Calculated properties

PET-OMat-S+D3(BJ) (machine-learned potential) gives a Bi_{Mg} center (site 2 of 2) in trigonal Mg2SiO4 (P-3m1, trigonal) (1 out of 12) a substitution energy E_sub of 6.98 eV.
DFT-LDA gives a (11-20) slab of hexagonal HgCaO2 (P6_3/mmc, hexagonal) (7.1 Å thick layer) an ionization energy of 5.13 eV.
r2SCAN+rVV10 predicts that a Br_{Se} center (site 3 of 3) in orthorhombic Ga4Se3S (Pmc2_1, orthorhombic) (1 out of 12) has a substitution energy E_sub of 1.13 eV.
HSE06 hybrid DFT predicts that the (100) surface of ScAu8Ag2 (C2/m) (14.3 Å film) has a N(E) within ~0.2 eV of EF of 0.233 states/eV per atom.
GGA-PBEsol gives a (11-20) film of Ho2CF2 (thickness ≈ 7 Å) an ionization energy of 2.82 eV.
r2SCAN meta-GGA gives a (110) slab of cubic TlLi (Pm-3m, cubic) (16.9 Å thick layer) (remark: doubtful) a specific surface energy of 0.46 J m-2.
r2SCAN+rVV10 predicts that a neutral V_{Te} center (8-fold site) in monoclinic AlNi6Te2 (Cm, monoclinic) (36-atom supercell, referenced to the pure elements) (remark: doubtful: it includes the strain energy of another functional's geometry) has an E_form of 2.72 eV.
r2SCAN meta-GGA predicts that an Al_{Co} center in hexagonal CoW (P6_3/mmc, hexagonal) (1 out of 18) has a substitution energy E_sub of -0.44 eV.
GGA-PBEsol predicts that C14 Laves phase BaNa2 has a N(E) within ~0.4 eV of EF of 0.822 states/eV per atom.
rev-vdW-DF2 gives a sheet of monoclinic Ta2PtS6 (C2/m, monoclinic) (1-layer slab) a formation energy from the elements of -0.99 eV per atom.
SG4 predicts that orthorhombic BiNO4 (Aem2, orthorhombic) has an electron effective mass of 0.81 m_0.
HSE06 hybrid DFT gives a (100) slab of tetragonal Al2Cu2Ca (I4/mmm, tetragonal) (8.3 Å thick layer) a vacuum work function of 3.78 eV.